We ran DFT (PBE) on the Pd-Pt-Ni compound Pd2PtNi12 (#12) and found that its mean density of states in a window of roughly ±0.4 eV centred on E_F is 1.525 states/eV per atom, its spin polarisation near the Fermi level is -65.67 %, its largest local spin magnetic moment μ_spin is 0.750 μ_B and its E_mix (ref. PdNi4 and PtNi4, both R-3m) is -1.511 meV/atom.